{"compound": "SiBr2Cl", "space_group": "C2/m", "system": "at 2 GPa", "method": "r2SCAN+D3(BJ)", "remark": "without LO-TO splitting", "top optical phonon [cm⁻¹]": 603}
{"compound": "tetragonal intermetallic CaNi₂Zn₂", "space_group": "No. 139", "method": "DFT-PBEsol", "remark": "without LO-TO splitting", "top optical phonon [cm⁻¹]": 262}
{"compound": "rhombohedral ZnGeN₂ (zinc germanium dinitride)", "space_group": "No. 166", "method": "DFT-PBEsol", "elastic constant C13 [GPa]": 93.89, "elastic constant C33 [GPa]": 422.2, "elastic constant C44 [GPa]": 55.48, "Poisson's ratio (Hill average)": 0.295, "longitudinal speed of sound in a polycrystal [km/s]": 6.952, "transverse speed of sound in a polycrystal [km/s]": 3.748}
{"compound": "monoclinic GaB₃Sb₂As₂", "space_group": "No. 8", "system": "+2% uniaxial strain along [010], other dimensions held", "method": "PET-OMAD-S (machine-learned potential)", "remark": "without LO-TO splitting", "top optical phonon [cm⁻¹]": 619}
{"compound": "tetragonal KBSiS₄", "space_group": "No. 82", "method": "hybrid DFT (HSE06)", "calculated smallest direct gap [eV]": 4.705}
{"compound": "trigonal Y₃SbBi₂", "space_group": "No. 164", "method": "DFT (r2SCAN)", "energy of formation [eV per atom]": -1.23}
{"compound": "Ti3WZn2", "space_group": "P4/mmm", "method": "DFT (r2SCAN)", "lattice constant a [Å]": 3.185, "lattice constant c [Å]": 9.242, "density [g/cm³]": 8.114, "mean distance to the nearest neighbour [Å]": 2.718, "mean distance from Ti to its 8 nearest neighbours [Å]": 2.729}
{"compound": "Cs3RbTe2", "space_group": "P-4m2", "method": "DFT (LDA)", "mean electron mass [electron masses]": 0.30}
{"compound": "tetragonal hafnium chromium nitride (HfCr₂N)", "space_group": "No. 129", "system": "on the lattice of HfV2N", "method": "hybrid DFT (HSE06)", "density of states within about 0.2 eV of the Fermi level [states/eV per atom]": 0.423}
{"compound": "tetragonal intermetallic Zr₄PdZn", "space_group": "No. 123", "method": "HISS", "volume [Å³ per atom]": 20.3}
{"compound": "Ag2GaBS4", "space_group": "I-4", "method": "DFT-PBEsol", "elastic constant C13 [GPa]": 73.00, "elastic constant C33 [GPa]": 101.1, "elastic constant C44 [GPa]": 19.34, "Poisson's ratio (Hill average)": 0.381, "longitudinal speed of sound in a polycrystal [km/s]": 4.886, "transverse speed of sound in a polycrystal [km/s]": 2.142}
{"compound": "tetragonal intermetallic Ir₂PdGa₃", "space_group": "No. 123", "system": "+1.5% shear strain between [100] and [001]", "method": "DFT (r2SCAN)", "remark": "without LO-TO splitting", "top optical phonon [cm⁻¹]": 246}
{"compound": "rhombohedral GaIn₄As₃P₂", "space_group": "No. 160", "method": "hybrid DFT (HSE06)", "mean electron mass [electron masses]": 0.05}
{"compound": "monoclinic Ba₂SiF₈", "space_group": "No. 12", "method": "PBEsol+D3", "remark": "doubtful", "hole mass (harmonic mean over directions) [m_e]": 2.485}
{"compound": "tetragonal intermetallic Mn₂FeAl₃", "space_group": "No. 123", "method": "DFT (r2SCAN)", "remark": "doubtful: it relaxed to a cell whose proportions differ from the given one's by over 8%", "energy of formation [eV per atom]": -0.27}
{"compound": "cubic copper hafnium nitride (CuHf₃N₄)", "space_group": "No. 221", "method": "DFT-PBEsol", "bulk modulus [GPa]": 276}
{"compound": "rhombohedral zirconium palladium silicide (Zr₂Pd₃Si)", "space_group": "No. 166", "method": "DFT (LDA)", "calculated band gap [eV]": 0.00}
{"compound": "AlCo3Ge2", "space_group": "P6/mmm", "method": "hybrid DFT (HSE06)", "density of states within about 0.2 eV of the Fermi level [states/eV per atom]": 0.215, "spin polarisation near the Fermi level [%]": -19.12, "largest spin moment on one atom [μB]": 0.486}
{"compound": "tetragonal ZnIn₂SiN₄", "space_group": "No. 121", "method": "DFT (r2SCAN)", "energy of formation [eV per atom]": -0.47}
{"compound": "orthorhombic NH₄At", "space_group": "No. 44", "system": "+1% biaxial strain in the (001) plane", "method": "N12", "lowest optical phonon at the zone centre (negative if imaginary) [cm⁻¹]": 68.56, "mean electronic relative permittivity": 2.992, "long-wavelength refractive index (mean over directions)": 1.730}
{"compound": "tetragonal hafnium niobium nitride (Hf₂Nb₂N₃)", "space_group": "No. 139", "method": "DFT (r2SCAN)", "density of states within about 0.2 eV of the Fermi level [states/eV per atom]": 0.415}
{"compound": "triclinic CdHg₅S₂Se₄", "space_group": "No. 1", "system": "-1% biaxial strain in the (001) plane", "method": "CAM-B3LYP", "calculated band gap [eV]": 2.47}
{"compound": "rhombohedral intermetallic BaInPdCd", "space_group": "No. 160", "method": "DFT-PBEsol", "elastic Debye temperature [K]": 181.5}
{"compound": "tetragonal lanthanum zinc germanide (La₃Zn₂Ge)", "space_group": "No. 123", "method": "SevenNet-l3i5 (machine-learned potential)", "bulk modulus [GPa]": 50}